Calculated properties

Cu(hfac)(vtms) adsorbed on Al/Cu-terminated η2-CuAl(001) (axes b < c < a), hfac: hexafluoroacetylacetonate, vtms: vinyltrimethylsilane, SiC5H12 / detailed balance with unit sticking on RPBE//rev-vdW-DF2 (remark: the same calculation in rev-vdW-DF2 missed its lab check on binding energies) / log10 of the desorption rate constant in s⁻¹ (200 °C) 6.0 / log10 of the desorption rate constant in s⁻¹ (300 °C) 8.3 / log10 of the desorption rate constant in s⁻¹ (400 °C) 9.8